Within HSE06, a neutral Ga vacancy (site 1 of 5) in La2AuGa7 (P-4m2) (30-atom cell) is found to have a density of states within about 0.4 eV of the Fermi energy of 0.268 states/eV per atom.
A neutral Mo vacancy in MoPtPdNi (P4mm) (32-atom cell) was studied in optPBE-vdW, where its density of states within about 0.4 eV of the Fermi energy equals 0.950 states/eV per atom.
Within r²SCAN, a neutral vacant Hf site (Va_Hf) in HfZr₂V₂N₅ (R-3m) (40-atom supercell) is found to have a density of states within about 0.4 eV of the Fermi energy of 0.416 states/eV per atom, a spin polarization P close to the Fermi level of 34.73 %, a cell spin magnetic moment of 8.518 μB and a maximum site-projected spin moment of 1.476 μB.
A neutral Rh antisite on the Sn site (Rh_Sn) in LaRhNiSnSb (P4/nmm) (30-atom supercell) was studied in r2SCAN+SOC, where its density of states within about 0.4 eV of the Fermi energy equals 0.681 states/eV per atom.
Within optB88-vdW, substitutional S on the Te site (S_Te) in 1T-HfTe₂ (P-3m1) (1 in every 18 substituted) is found to have a density of states within about 0.4 eV of the Fermi energy of 0.237 states/eV per atom.
CaPtGa₅ (P4/mmm) was studied in HSE06, where its density of states within about 0.4 eV of the Fermi energy equals 0.252 states/eV per atom.
Within GFN1-xTB (tight binding), a neutral S-on-Mo antisite in WTiMo2S8 (Imm2) (24-atom cell) (remark: doubtful: it relaxed to a cell whose proportions differ from the given one's by over 8%) is found to have a density of states within about 0.4 eV of the Fermi energy of 0.455 states/eV per atom.
Bi substituting for Ir in NiAs-type IrSn (16.7% Bi) was studied in WC+SOC, where its density of states within about 0.4 eV of the Fermi energy equals 0.539 states/eV per atom.
Substitutional Zr on the Hf site (Zr_Hf) in Hf₆CN (P-31c) (1 in every 24 substituted) was studied in optB88-vdW, where its density of states within about 0.4 eV of the Fermi energy equals 0.715 states/eV per atom.
Within PBEsol, FeRh₂S₄ (I4₁/amd) is found to have a density of states within about 0.4 eV of the Fermi energy of 0.563 states/eV per atom.
A neutral Au-on-Zn antisite in Y4Au3Zn (P4/mmm) (32-atom cell) was studied in r2SCAN+SOC, where its density of states within about 0.4 eV of the Fermi energy equals 0.589 states/eV per atom.
A neutral vacant Ni site (Va_Ni) (4-fold site) in Ca₂Ni₃CuGa₄ (P-4m2) (30-atom supercell) was studied in r²SCAN, where its density of states within about 0.4 eV of the Fermi energy equals 0.518 states/eV per atom.
Ga substituting for Al in Pt7Al (Fm-3m) (1 in 4) was studied in BEEF-vdW, where its density of states within about 0.4 eV of the Fermi energy equals 1.054 states/eV per atom.
Within HSE06, PdAg₃ (P6₃/mmc) is found to have a density of states within about 0.4 eV of the Fermi energy of 0.228 states/eV per atom.
Cu substituting for Pd in W2Ir9Pd (P4/mmm) (1 in 4) was studied in BEEF-vdW, where its density of states within about 0.4 eV of the Fermi energy equals 0.702 states/eV per atom.
Within r²SCAN, Zr₄MoIn₃ (P4/mmm) is found to have a density of states within about 0.4 eV of the Fermi energy of 0.608 states/eV per atom.